First-principles data

According to r2SCAN+rVV10, white elemental phosphorus [P-1] has a ρ of 1.98 g/cm3, a decomposition energy ΔE_d (compound minus competing phases) of 173 meV/atom and a cohesive energy of 3.39 eV/atom. In experiments on it, the density is 1.88 g/cm³ (β white, low-temperature phase, actual measurement temperature unclear). In experiments on P (phase not stated), the cohesive energy is 315 kJ/mol, or 3.26 eV per atom (heat of atomization).
According to r2SCAN+rVV10, CuLiCs3Cl5 [Pnma] has a ρ of 3.47 g/cm3, a decomposition energy ΔE_d (compound minus competing phases) of 18 meV/atom and a cohesive energy of 3.42 eV/atom.
According to r²SCAN, AlCsGeO4 [Pma2] has a ρ of 4.05 g/cm3, a decomposition energy ΔE_d (compound minus competing phases) of 37 meV/atom and a cohesive energy of 5.23 eV/atom.
According to r2SCAN+rVV10, ZnPdTi6 [F4132] has a ρ of 5.99 g/cm3, a decomposition energy ΔE_d (compound minus competing phases) of 4 meV/atom, a cohesive energy of 4.69 eV/atom and a density of states at the Fermi level of 1.05 per eV per atom.
According to r²SCAN, Ir3Ru2B3 [Amm2] has a ρ of 14.35 g/cm3, a decomposition energy ΔE_d (compound minus competing phases) of 91 meV/atom, a cohesive energy of 6.72 eV/atom and a density of states at the Fermi level of 0.52 per eV per atom.
At the r²SCAN level, Ba3GeO [R-3] shows a ρ of 4.91 g/cm3, a decomposition energy ΔE_d (compound minus competing phases) of 225 meV/atom, a cohesive energy of 3.86 eV/atom and a density of states at the Fermi level of 0.47 per eV per atom.
At the r²SCAN level, Al6Zn6NiGe4P12 [I-43m] shows a ρ of 3.65 g/cm3, a decomposition energy ΔE_d (compound minus competing phases) of 200 meV/atom and a cohesive energy of 3.40 eV/atom.
At the r2SCAN+rVV10 level, Ag3Br4 [R-3m] shows a ρ of 6.10 g/cm3, a decomposition energy ΔE_d (compound minus competing phases) of 36 meV/atom, a cohesive energy of 2.57 eV/atom and a density of states at the Fermi level of 1.07 per eV per atom.
At the r2SCAN+U level, Sn7TiPaCr8As7O48 [C2] shows a ρ of 6.16 g/cm3 and a decomposition energy ΔE_d (compound minus competing phases) of 41 meV/atom.
According to r2SCAN+rVV10, Bi2Mg5Se2 [I-42d] has a ρ of 4.54 g/cm3, a decomposition energy ΔE_d (compound minus competing phases) of 42 meV/atom and a cohesive energy of 2.96 eV/atom.
According to r2SCAN+rVV10, CaYGa2As3 [P3m1] has a ρ of 5.00 g/cm3, a decomposition energy ΔE_d (compound minus competing phases) of 52 meV/atom, a cohesive energy of 4.14 eV/atom and a density of states at the Fermi level of 0.02 per eV per atom.
At the r²SCAN level, Ti12CuN10 [P2/m] shows a ρ of 5.44 g/cm3, a cohesive energy of 6.33 eV/atom and a density of states at the Fermi level of 0.405 per eV per atom.